The Co interstitial (Co(i)) in alpha-gallium oxide was studied in r2SCAN with HSE06 band edges (remark: a lower state may be missing; the carriers may be the host's own; a charge may not be stable; a further charge may be stable), where its highest stable charge equals 4 e.
Within r2SCAN with HSE06 band edges, a Ru dopant on a B site (RuB) in boron nitride in F-43m (remark: a charge may not be stable) is found to have a highest stable charge of 2 e and a lowest stable charge of -2 e.
Within hybrid DFT (HSE06), interstitial O in alpha-Si3N4 in P31c (remark: a lower state may be missing; this method missed its lab check) is found to have a highest stable charge of 1 e and a lowest stable charge of -2 e.
Within DD-RSH-CAM, Mo on Be's site in wurtzite BeO in P63mc (remark: a further charge may be stable; the carriers may be the host's own; a charge may not be stable) is found to have a highest stable charge of 4 e.
A Si dopant on a Mo site (SiMo) in molybdenite (molybdenum disulfide) in P6_3/mmc was studied in DD-RSH-CAM, where its highest stable charge equals 0.00 e and its lowest stable charge equals -2 e.
An Au dopant on a Ti site (AuTi) in anatase (titanium dioxide) was studied in r2SCAN with HSE06 band edges (remark: a further charge may be stable), where its highest stable charge equals 1 e and its lowest stable charge equals -3 e.
The B interstitial (B(i)) in indium gallium zinc oxide in R3m was studied in r2SCAN with HSE06 band edges (remark: a lower state may be missing; a further charge may be stable), where its highest stable charge equals 3 e and its lowest stable charge equals 2 e.
Interstitial Au in zinc-blende GaAs in F-43m was studied in hybrid DFT (HSE06) (remark: a lower state may be missing; this method missed its lab check), where its highest stable charge equals 1 e and its lowest stable charge equals -1 e.
The Ti interstitial (Ti(i)) in HZO in Cmmm was studied in hybrid DFT (HSE06) (remark: a lower state may be missing; this method missed its lab check), where its highest stable charge equals 4 e.
Within hybrid DFT (HSE06), the Mg interstitial (Mg(i)) in wurtzite cadmium sulfide (remark: a further charge may be stable; a lower state may be missing; this method missed its lab check) is found to have a highest stable charge of 2 e and a lowest stable charge of 0.00 e.
The Al interstitial (Al(i)) in zinc-blende indium antimonide in F-43m was studied in DD-RSH-CAM (remark: a lower state may be missing; this method missed its lab check), where its highest stable charge equals 1 e and its lowest stable charge equals 0.00 e.
A C dopant on a N site (CN) in disilicon dinitride oxide in Cmc2_1 was studied in r2SCAN with HSE06 band edges (remark: the carriers may be the host's own; a charge may not be stable; this method missed its lab check), where its highest stable charge equals 1 e.